| Compound | Symmetry | System | Functional | Remark | Result |
|---|---|---|---|---|---|
| HfZrO4 | Pc | Sr on Hf's site, net spin 0 μB at charge 0 and 1 μB at charge -1 | HISS | a lower electronic state was found; one charge is never the lowest (negative U); from an extrapolated curve; such values missed their lab check | relaxation energy (charge -1, from the geometry of charge 0) 4.85 eV; Huang Rhys factor (charge -1, from the geometry of charge 0) 190 |
| MgO | Fm-3m | Cr on Mg's site, net spin 3 μB at charge +1 and 4 μB at charge 0 | DD-r2SCAN | such values missed their lab check | relaxation energy (charge +1, from the geometry of charge 0) 1.74 eV; Huang Rhys factor (charge +1, from the geometry of charge 0) 24; effective phonon energy (charge +1, along the +1/0 configuration coordinate) 68 meV; relaxation energy (charge 0, from the geometry of charge +1) 1.84 eV; Huang Rhys factor (charge 0, from the geometry of charge +1) 26; effective phonon energy (charge 0, along the +1/0 configuration coordinate) 67 meV |
| 4H-SiC | P63mc | Y on Si's site, on the quasi-cubic site of Si, net spin 1 μB at charge 0 and 0 μB at charge -1 | DD-r2SCAN | such values missed their lab check | relaxation energy (charge 0, from the geometry of charge -1) 0.45 eV; Huang Rhys factor (charge 0, from the geometry of charge -1) 11; effective phonon energy (charge 0, along the 0/-1 configuration coordinate) 36 meV; relaxation energy (charge -1, from the geometry of charge 0) 0.49 eV; Huang Rhys factor (charge -1, from the geometry of charge 0) 12; effective phonon energy (charge -1, along the 0/-1 configuration coordinate) 37 meV |
| β-Si₃N₄ | - | C_{N}-Hᵢ pair, 3-fold Si-coordinated N site, mean distance 1.74 Å, total magnetic moment 1 μB for q = -1 and 0 μB for q = -2, metastable configuration for q = -2 | HSE06 | one charge is never the lowest (negative U); the pair isn't bound at some charges; such values missed their lab check | relaxation energy (charge -1, from the geometry of charge -2) 1.91 eV; Huang Rhys factor (charge -1, from the geometry of charge -2) 40; effective phonon energy (charge -1, along the -1/-2 configuration coordinate) 44 meV; relaxation energy (charge -2, from the geometry of charge -1) 1.40 eV; Huang Rhys factor (charge -2, from the geometry of charge -1) 24; effective phonon energy (charge -2, along the -1/-2 configuration coordinate) 52 meV |
| monoclinic HfO₂ | P2₁/c, #14 | point defect Niᵢ, total magnetic moment 0 μB for q = 0 and 1 μB for q = -1 | HSE06 | one charge is never the lowest (negative U); from an extrapolated curve; such values missed their lab check | relaxation energy (charge -1, from the geometry of charge 0) 0.84 eV; Huang Rhys factor (charge -1, from the geometry of charge 0) 22 |
| α-Al₂O₃ | R3̄c, #167 | point defect Mn_{Al}, total magnetic moment 4 μB for q = 0 and 5 μB for q = -1 | r2SCAN | such values missed their lab check | relaxation energy (charge 0, from the geometry of charge -1) 1.49 eV; Huang Rhys factor (charge 0, from the geometry of charge -1) 24; effective phonon energy (charge 0, along the 0/-1 configuration coordinate) 54 meV; relaxation energy (charge -1, from the geometry of charge 0) 1.58 eV; Huang Rhys factor (charge -1, from the geometry of charge 0) 27; effective phonon energy (charge -1, along the 0/-1 configuration coordinate) 50 meV |
| bixbyite In₂O₃ | Ia3̄, #206 | point defect Cd_{In}, at the In site with 6 O neighbors (average distance 2.19 Å), spin moment 2 μB in the +1 charge state and 1 μB in the 0 charge state | HSE06 | the same atoms are lower as another defect; such values missed their lab check | relaxation energy (charge +1, from the geometry of charge 0) 0.54 eV; Huang Rhys factor (charge +1, from the geometry of charge 0) 18; effective phonon energy (charge +1, along the +1/0 configuration coordinate) 22 meV; relaxation energy (charge 0, from the geometry of charge +1) 0.74 eV; Huang Rhys factor (charge 0, from the geometry of charge +1) 23; effective phonon energy (charge 0, along the +1/0 configuration coordinate) 26 meV |
| alpha-quartz SiO₂ | P3₂21, #154 | S_{O}-Zr_{Si} pair, spin-polarized, total moment 1 μB at charge state +3 and 0 μB at charge state +2, not the lowest-energy structure but a metastable one at charge state +2 | r2SCAN | it has rearranged away from the named sites; an unsure charge correction; such values missed their lab check | relaxation energy (charge +2, from the geometry of charge +3) 1.46 eV |
| cubic Y2O3 | Ia-3 | Sb on Y's site, on the Y site with 6 O neighbours at a mean 2.28 Å, net spin 0 μB at charge 0 and 1 μB at charge -1, in a metastable form at charge 0 | HSE06 | one charge is never the lowest (negative U); from an extrapolated curve; such values missed their lab check | relaxation energy (charge -1, from the geometry of charge 0) 2.10 eV |
| monoclinic Ga₂O₃ | - | Ca_{Ga}-V_{Ga} pair, at Ga sites with 4 O neighbors (average 1.84 Å) and 6 O neighbors (average 2.00 Å), spin moment 1 μB in the -1 charge state and 0 μB in the -2 charge state | r2SCAN | one charge is never the lowest (negative U); such values missed their lab check | relaxation energy (charge -1, from the geometry of charge -2) 1.01 eV; Huang Rhys factor (charge -1, from the geometry of charge -2) 30; effective phonon energy (charge -1, along the -1/-2 configuration coordinate) 27 meV; relaxation energy (charge -2, from the geometry of charge -1) 1.56 eV; Huang Rhys factor (charge -2, from the geometry of charge -1) 49; effective phonon energy (charge -2, along the -1/-2 configuration coordinate) 28 meV |
| α-quartz GeO2 | P3121 | N on O's site, net spin 1 μB at charge +2 and 2 μB at charge +1, in a metastable form at charge +1 | HSE06 | it has rearranged away from the named sites; the same atoms are lower as another defect; a lower electronic state was found; such values missed their lab check | relaxation energy (charge +2, from the geometry of charge +1) 1.82 eV; Huang Rhys factor (charge +2, from the geometry of charge +1) 79; effective phonon energy (charge +2, along the +2/+1 configuration coordinate) 20 meV; relaxation energy (charge +1, from the geometry of charge +2) 1.94 eV; Huang Rhys factor (charge +1, from the geometry of charge +2) 110; effective phonon energy (charge +1, along the +2/+1 configuration coordinate) 16 meV |
| C | Fd-3m | Au on C's site, net spin 3 μB at charge 0 and 2 μB at charge -1 | HISS | such values missed their lab check | relaxation energy (charge 0, from the geometry of charge -1) 0.22 eV; Huang Rhys factor (charge 0, from the geometry of charge -1) 7.4; effective phonon energy (charge 0, along the 0/-1 configuration coordinate) 30 meV; relaxation energy (charge -1, from the geometry of charge 0) 0.17 eV; Huang Rhys factor (charge -1, from the geometry of charge 0) 5.9; effective phonon energy (charge -1, along the 0/-1 configuration coordinate) 28 meV |